According to PBEsol, tetragonal BaMn2Si2 [I4/mmm, no. 139] (remark: without LO-TO splitting) has a highest Γ-point phonon frequency of 377 cm^-1.
According to DD-PBE0, trigonal Ca2MnS3 [P-3m1, no. 164] (remark: not the ground state) has a largest local spin magnetic moment μ_spin of 4.462 μ_B.
According to r²SCAN, tetragonal VCu2Ge [I4/mmm, no. 139] (+2% uniaxial strain along [110]) has a D(E) averaged from about 0.2 eV below to about 0.2 eV above E_F of 0.803 states/eV per atom, a mean Fermi velocity ⟨v_F⟩ of 3.590 10⁵ m/s, a ΔE vs. the undeformed cell of 3.595 meV/atom and a uniaxial stress σ (positive in tension) of 4.511 GPa.
At the PBEsol level, hexagonal MoIr7 [P-6m2, no. 187] (on the lattice of MoCo7) shows a calculated electronic band gap of 0.00 eV.
According to PET-OMAD-S (machine-learned potential), monoclinic Nb4CoPt3Al4 [Pm, no. 6] has an average volume per atom of 15.3 Å^3/atom.
At the r²SCAN level, tetragonal LiAgAl2Se4 [I-42m, no. 121] shows a lowest optical phonon frequency at Γ (imaginary shown as negative) of 48.89 cm^-1.
According to PBEsol, orthorhombic Cr2Co3Ir3 [Fmmm, no. 69] (+0.75% uniaxial strain along [100]) (remark: doubtful) has a unit-cell edge length a of 7.194 Å, a lattice constant b of 7.300 Å, a c of 7.329 Å, a calculated density of 14.80 g/cm^3, a mean distance to the closest neighbouring atom of 2.562 Å and a minimum distance from Cr to its nearest neighbors of 2.562 Å.
At the HSE06 level, stannite Cu2HgSiTe4 (+1% uniaxial strain along [100]) shows a calculated electronic band gap of 0.82 eV.